Calculated properties

crystal; symmetry; theory; result
SrCo₃(P₂O₇)₂; #14; r²SCAN+U; "mean Bader atomic volume of strontium 17.2 Å³; mean Bader atomic volume of cobalt 9.4 Å³; mean Bader atomic volume of phosphorus 2.8 Å³; mean Bader atomic volume of oxygen 14.2 Å³"
ScTiAl4; F-43m; r²SCAN; density of states at the Fermi level 0.42 per eV per atom
MgIn8; I4/mmm; r²SCAN; "ε_2^inter(3 eV) 3.8; ε_2^inter(5 eV) 0.82"
Gd(OH)Se; #11; r²SCAN; "electric field gradient (EFG) V_zz at selenium nuclei 2.66 ×10²¹ V/m²; (V_xx − V_yy)/V_zz at the Se site 0.60"